formula  system  theory  remark  segregation energy from a substitutional site in bulk Ru (negative if bound) [eV]
Cr at the (10-12)[1-210] symmetric tilt grain boundary in hcp Ru  substituting for Ru 2.9 Å from the boundary plane, one solute atom per 0.69 nm²  r²SCAN  this method missed its lab check  -0.09